Calculated properties

Task: estimate the r2SCAN meta-GGA result for the 193Ir Mössbauer spectrum of Ti4IrZn [C2/m].
Answer: nuclear quadrupole splitting of Ir -1.66 mm/s, electric field gradient Vzz at Ir -10.7 ×10²¹ V/m² and (Vxx − Vyy)/Vzz at the Ir site 0.00

Task: estimate the r2SCAN meta-GGA result for the 197Au Mössbauer spectrum of MgAg3Au [Cmcm].
Answer: nuclear quadrupole splitting of Au -1.22 mm/s, electric field gradient Vzz at Au -11.5 ×10²¹ V/m² and (Vxx − Vyy)/Vzz at the Au site 0.04

Task: estimate the r2SCAN meta-GGA result for the 197Au Mössbauer spectrum of Pd4AuIn [C2/m].
Answer: nuclear quadrupole splitting of Au 1.07 mm/s, electric field gradient Vzz at Au 9.92 ×10²¹ V/m² and (Vxx − Vyy)/Vzz at the Au site 0.29

Task: estimate the r2SCAN meta-GGA result for the 197Au Mössbauer spectrum of Y2RhAuGa4 [Amm2].
Answer: nuclear quadrupole splitting of Au 1.45 mm/s, electric field gradient Vzz at Au 13.6 ×10²¹ V/m² and (Vxx − Vyy)/Vzz at the Au site 0.23

Task: estimate the r2SCAN+rVV10 result for the 197Au Mössbauer spectrum of Rb4CuAuP2 [C2/m].
Answer: nuclear quadrupole splitting of Au -6.34 mm/s, electric field gradient Vzz at Au -59.7 ×10²¹ V/m² and (Vxx − Vyy)/Vzz at the Au site 0.04

Task: estimate the r2SCAN+rVV10 result for the 197Au Mössbauer spectrum of Sr2AgAuBi2 [P-6m2].
Answer: nuclear quadrupole splitting of Au 3.01 mm/s, electric field gradient Vzz at Au 28.4 ×10²¹ V/m² and (Vxx − Vyy)/Vzz at the Au site 0.00

Task: estimate the r2SCAN meta-GGA result for the 197Au Mössbauer spectrum of SrAuZnSn2 [I-4m2].
Answer: nuclear quadrupole splitting of Au -1.07 mm/s, electric field gradient Vzz at Au -10.1 ×10²¹ V/m² and (Vxx − Vyy)/Vzz at the Au site 0.00

Q: What does r2SCAN meta-GGA give for the 193Ir Mössbauer spectrum of SrMnIrAs2 [I-4m2]?
A: The nuclear quadrupole splitting of Ir is 1.37 mm/s, the electric field gradient Vzz at Ir is 8.87 ×10²¹ V/m² and the (Vxx − Vyy)/Vzz at the Ir site is 0.01.